| crystal | system | method | remark | thermochemical threshold energy at 0 K [eV] |
|---|---|---|---|---|
| the gas-phase dissociative electron attachment e⁻ + pyridazine → C4H3N2⁻ (SMILES [c]1ccnnc1) + H | - | CCSD(T)//ωB97X-D3(BJ) | not checked against measurements | 2.89 |
| the gas-phase dissociative ionization e⁻ + Ru(CO)(PH3) → Ru(CO) + PH3⁺ + 2 e⁻ | - | B2GP-PLYP-D3(BJ)//ωB97X-D3(BJ) | not checked against measurements; a ground state's spin is unsure | 11.06 |
| gas-phase dissociative electron attachment e⁻ + iPrNH2 → (CH3)2CNH2⁻ + H | parent molecule: isopropylamine | B2GP-PLYP-D3(BJ)//ωB97X-D3(BJ) | not checked against measurements | 4.03 |
| electron-induced breakup of a free CH2(SiCl3)2 molecule into structurally rearranged SiCl3CH2SiCl2⁺, a neutral chlorine atom and 2 outgoing electrons | parent molecule: bis(trichlorosilyl)methane | PBE0-D3(BJ)//ωB97X-D3(BJ) | not checked against measurements | 11.36 |
| the gas-phase dissociative ionization e⁻ + InF3(thf) → InF2(thf) + F⁺ + 2 e⁻ | thf: tetrahydrofuran | r2SCAN-D4//ωB97X-D3(BJ) | not checked against measurements | 22.17 |
| gas-phase dissociative electron attachment e⁻ + MoO2Cl(NEtMe) → MoO2Cl⁻ + NEtMe | - | ωB97M-V//ωB97X-D3(BJ) | not checked against measurements; a ground state's spin is unsure | 0.97 |
| gas-phase dissociative ionization e⁻ + MeCpH → C5H5⁺ (SMILES [C]1=CC=CC1) + CH3 + 2 e⁻ | parent molecule: 1-methylcyclopentadiene | ωB97M-V//ωB97X-D3(BJ) | a ground state's spin is unsure | 12.85 |
| e + GaH3(C2H4) → H + GaH2(C2H4)+ + 2e (dissociative ionization, gas phase) | - | PBE0-D3(BJ)//ωB97X-D3(BJ) | not checked against measurements | 9.41 |
| the gas-phase dissociative ionization e⁻ + C2H5I → CH2I + CH3⁺ + 2 e⁻ | parent molecule: iodoethane | PBE0-D3(BJ)//ωB97X-D3(BJ) | - | 13.71 |
| gas-phase dissociative electron attachment e⁻ + Co(MeCp)(CO)2 → Co(MeCp)(CO)⁻ + CO | - | r2SCAN-D4//ωB97X-D3(BJ) | not checked against measurements; the double hybrid and the other functionals disagree | 0.99 |
| gas-phase dissociative ionization e⁻ + Ru(allyl)I(CO)3 → Ru(allyl)(CO)3 + I⁺ + 2 e⁻ | - | r2SCAN-D4//ωB97X-D3(BJ) | not checked against measurements; includes a large, rough spin-orbit shift | 12.73 |
| gas-phase dissociative ionization e⁻ + GeCl3(OSiMe3) → GeCl2(OSiMe3)⁺ + Cl + 2 e⁻ | - | r2SCAN-D4//ωB97X-D3(BJ) | not checked against measurements | 11.63 |
| gas-phase dissociative electron attachment e⁻ + ZnH(SMe) → Zn(SMe) + H⁻ | - | CCSD(T)//ωB97X-D3(BJ) | not checked against measurements | 2.62 |
| the gas-phase dissociative electron attachment e⁻ + SnCl3Br → SnCl3 + Br⁻ | - | PBE0-D3(BJ)//ωB97X-D3(BJ) | not checked against measurements | -0.28 |
| electron-impact dissociative attachment of InFI gas forming InF and I⁻ | - | r2SCAN-D4//ωB97X-D3(BJ) | not checked against measurements | -2.06 |
| the gas-phase ion-pair formation e⁻ + Mg(NH2)(OiPr) → Mg(OiPr)⁺ (rearranged) + NH2⁻ + e⁻ | - | B2GP-PLYP-D3(BJ)//ωB97X-D3(BJ) | not checked against measurements | 10.01 |
| gas-phase dissociative ionization e⁻ + Ru(EtCp)(dmpd) → Ru(EtCp)⁺ + dmpd + 2 e⁻ | dmpd: 2,4-dimethylpentadienyl | ωB97M-V//ωB97X-D3(BJ) | not checked against measurements | 10.68 |
| electron-impact dissociative attachment of Sn(SiCl3)Cl3 gas forming Sn(SiCl3)Cl2 and Cl⁻ | - | B2GP-PLYP-D3(BJ)//ωB97X-D3(BJ) | not checked against measurements | 0.07 |
| gas-phase ion-pair formation e⁻ + Rh(iPr-amd)(CO) → Rh(CO)⁻ + iPr-amd⁺ (rearranged) + e⁻ | iPr-amd: N,N'-diisopropylacetamidinato | ωB97M-V//ωB97X-D3(BJ) | not checked against measurements | 7.80 |
| e + WHCl4 → Cl + WHCl3+ + 2e (dissociative ionization, gas phase) | - | r2SCAN-D4//ωB97X-D3(BJ) | not checked against measurements | 11.17 |
| gas-phase ion-pair formation e⁻ + InMe3(PMe3) → InMe3⁻ + PMe3⁺ + e⁻ | - | ωB97M-V//ωB97X-D3(BJ) | not checked against measurements | 8.28 |
| the gas-phase dissociative electron attachment e⁻ + Ru(allyl)Br → RuBr⁻ + allyl | - | r2SCAN-D4//ωB97X-D3(BJ) | not checked against measurements | 1.66 |
| the gas-phase dissociative electron attachment e⁻ + BiS → Bi⁻ + S | - | PBE0-D3(BJ)//ωB97X-D3(BJ) | not checked against measurements | 2.25 |
| gas-phase dissociative electron attachment e⁻ + Ti(NCO)(OMe)3 → Ti(NCO)(OMe)2⁻ + OCH3 | - | r2SCAN-D4//ωB97X-D3(BJ) | not checked against measurements; a ground state's spin is unsure | 3.57 |
| gas-phase reaction e + HfCl3(NC4H8) → NC4H8⁺ + HfCl3⁻ + e (ion-pair formation, rearranged cation) | ligand: pyrrolidino | PBE0-D3(BJ)//ωB97X-D3(BJ) | not checked against measurements | 8.17 |
| the gas-phase ion-pair formation e⁻ + ZrF3(NMe2) → ZrF3⁺ + NMe2⁻ + e⁻ | - | B2GP-PLYP-D3(BJ)//ωB97X-D3(BJ) | not checked against measurements | 11.44 |
| the gas-phase dissociative electron attachment e⁻ + AlH(OiPr) → AlH⁻ + OiPr | - | PBE0-D3(BJ)//ωB97X-D3(BJ) | not checked against measurements | 3.13 |
| gas-phase ion-pair formation e⁻ + BMe(OH) → BMe⁺ + OH⁻ + e⁻ | - | r2SCAN-D4//ωB97X-D3(BJ) | not checked against measurements | 12.21 |
| gas-phase dissociative ionization e⁻ + BH3(SMe2) → BH2(SMe2)⁺ + H + 2 e⁻ | - | r2SCAN-D4//ωB97X-D3(BJ) | not checked against measurements | 9.87 |
| electron-impact dissociative attachment of OsF5 gas forming OsF4 and F⁻ | - | r2SCAN-D4//ωB97X-D3(BJ) | not checked against measurements; a ground state's spin is unsure | 0.21 |
| the gas-phase ion-pair formation e⁻ + SnH2(C2H4) → SnH2⁻ + C2H4⁺ + e⁻ | - | CCSD(T)//ωB97X-D3(BJ) | not checked against measurements | 9.80 |
| gas-phase DEA reaction Ir(O)H2 + e⁻ → IrH2⁻ + O | - | CCSD(T)//ωB97X-D3(BJ) | not checked against measurements; some of this molecule's thresholds have a large triples correction; a ground state's spin is unsure | 3.44 |